crystal	space group	case	theory	remark	result
Hf<sub>3</sub>Zr<sub>4</sub>TaN<sub>8</sub>	P3m1	O replacing N (site 3 of 8), doped with 12.5% oxygen	mBEEF	-	DOS near E<sub>F</sub> (about ±0.4 eV) 0.304 states/eV per atom
KTi2F7	Cmmm	neutral Ti interstitial, 30-atom cell	HSE06 hybrid DFT	doubtful: the run may have ended in a false, metastable or unconverged electronic or spin state	DOS near E<sub>F</sub> (about ±0.4 eV) 0.109 states/eV per atom; spin polarization P close to the Fermi level 99.98 %; total spin magnetic moment of the cell 8 μ_B; maximum atom-resolved spin moment 1.217 μ_B
B11 TiAu	P4/nmm	As replacing Ti, 1 out of 16	DFT-LDA	-	DOS near E<sub>F</sub> (about ±0.4 eV) 0.617 states/eV per atom
YPtGa<sub>2</sub>Al<sub>4</sub>	P4/mmm	-	r2SCAN meta-GGA	-	DOS near E<sub>F</sub> (about ±0.4 eV) 0.214 states/eV per atom